According to HISS, an In dangling bond (backed by two P and one O) with added H near the interface of HfO2 on In-terminated InP(001) (1.0 Å into the InP from interface 2, the lower cation-terminated (001) face of InP against HfO2) (remark: one site in one model; the carrier is trapped on other atoms nearby; a lower structure may be missing; a form with H as a separate proton is probably lower; not checked against measurements) has a binding energy E_b referenced to an isolated H atom, positive for a bound state, with the defect charge unchanged at 0 of 2.55 eV.
At the HSE level, an O vacancy with added H near the interface of SiO2 on the polar faces of 4H-SiC (5.0 Å into the amorphous SiO2 from interface 1, the Si face, (0001), of 4H-SiC against SiO2) (remark: one site in one model; the passivant doesn't stay bonded at the defect; its depth differs with its charge; not checked against measurements) shows a binding energy E_b referenced to an isolated H atom, positive for a bound state, with the defect charge unchanged at +2 of 1.68 eV.
At the r²SCAN level, an ordinary Ge-Ge bond with one extra H, near the interface of GeO2 with Ge(001) (at a depth of 1.1 Å in the Ge from interface 1) (remark: one site in one model; the passivant doesn't stay bonded at the defect; not checked against measurements) shows a H detachment energy to a free atom (electron chemical potential at the Ge valence band top, positive if bound) of 2.28 eV.
At the r²SCAN level, Zn_In with added H near the a-HfO2/a-In2O3 interface (distance from interface 1 into the amorphous In2O3: 3.1 Å) (remark: one site in one model; includes a wider rearrangement of the stack; its depth differs with its charge; not checked against measurements) shows a binding energy E_b referenced to an isolated H atom, positive for a bound state, with the defect charge unchanged at 0 of 5.18 eV and a binding energy of H relative to a free H atom (positive if bound), Fermi level at midgap of amorphous In2O3 of 4.87 eV.
According to HSE, (V_O + H) near the interface of Al0.25Ga0.75N(0001) with overlying Al2O3 (depth 0.8 Å in a-Al2O3 from interface 1 with the Ga face (0001) of Al0.25Ga0.75N) (remark: one site in one model; a nearby site is lower; a lower state of another sort isn't counted; a lower structure may be missing; not checked against measurements) has an energy cost of removing the bound H as a free atom with E_F at mid-gap of Al0.25Ga0.75N of 2.91 eV.
At the r²SCAN level, nitrogen on oxygen's site with extra hydrogen near the interface of amorphous SiO2 on amorphous InGaZnO4, model 2 (distance from interface 1 into the amorphous InGaZnO4: 1.5 Å) (remark: one site in one model; includes a wider rearrangement of the stack; a lower state of another sort isn't counted; an unsure charge correction; the passivant doesn't stay bonded at the defect; a nearby site is lower; its depth differs with its charge; not checked against measurements) shows a binding energy of H relative to a free H atom (positive if bound), Fermi level at the VBM of amorphous InGaZnO4 of 4.16 eV.
At the HISS level, (V_O + H) near the interface of GaN(0001) with overlying Al2O3 (depth 1.1 Å in a-Al2O3 from interface 2 with the N face (000-1) of GaN) (remark: one site in one model; the passivant doesn't stay bonded at the defect; includes a wider rearrangement of the stack; its depth differs with its charge; not checked against measurements) shows a binding energy E_b referenced to an isolated H atom, positive for a bound state, with the defect charge unchanged at +1 of 3.98 eV.
At the HISS level, Al on Ga's site with added H near the interface of amorphous Al2O3 on β-Ga2O3(-201) (0.5 Å into β-Ga2O3 from interface 1) (remark: one site in one model; not checked against measurements) shows a binding energy (positive if bound) relative to a free H atom (Fermi level at the VBM of β-Ga2O3) of 6.25 eV, a binding energy (positive if bound) relative to a free H atom (Fermi level at mid-gap of β-Ga2O3) of 3.57 eV and a binding energy (positive if bound) relative to a free H atom (Fermi level at the CBM of β-Ga2O3) of 0.89 eV.